Simulation summary

compound; case; method; remark; result
gaseous CoEt(CO)3; name: tricarbonyl(ethyl)cobalt; r2SCAN-D4//ωB97X-D3(BJ); "not checked against measurements; the double hybrid and the other functionals disagree"; "vertical IP 7.99 eV; adiabatic ionization potential 7.54 eV; AEA with rearrangement upon electron attachment 1.50 eV"
gaseous SnFI; name: fluoroiodotin; PBE0-D3(BJ)//ωB97X-D3(BJ); not checked against measurements; "vertical IP 9.50 eV; adiabatic ionization potential 9.19 eV; adiabatic electron affinity (EA_a) 1.57 eV"
gaseous AlF2Cl; name: chlorodifluoroaluminium; r2SCAN-D4//ωB97X-D3(BJ); this method's mean absolute error is over its lab check's limit; vertical IP 12.46 eV
gaseous Zn(OSiH3); name: (siloxo)zinc; PBE0-D3(BJ)//ωB97X-D3(BJ); not checked against measurements; "vertical IP 8.96 eV; EA_v 1.78 eV; adiabatic electron affinity (EA_a) 2.04 eV; vertical detachment energy of the anion 2.41 eV"
gaseous VO2(OH); name: hydroxodioxovanadium; CCSD(T)//ωB97X-D3(BJ); "not checked against measurements; spin-contaminated"; vertical IP 11.39 eV
gaseous SiH(NCO); name: hydrido(isocyanato)silicon; CCSD(T)//ωB97X-D3(BJ); not checked against measurements; "vertical IP 9.21 eV; adiabatic ionization potential 8.85 eV; EA_v 1.01 eV; adiabatic electron affinity (EA_a) 1.22 eV; vertical detachment energy of the anion 1.36 eV"
gaseous SBr2; name: sulfur dibromide; ωB97M-V//ωB97X-D3(BJ); not checked against measurements; "vertical IP 9.26 eV; EA_v 0.80 eV; adiabatic electron affinity (EA_a) 2.12 eV"
gaseous Co(SiH3); name: (silyl)cobalt; r2SCAN-D4//ωB97X-D3(BJ); not checked against measurements; "vertical IP 7.92 eV; adiabatic ionization potential 7.75 eV"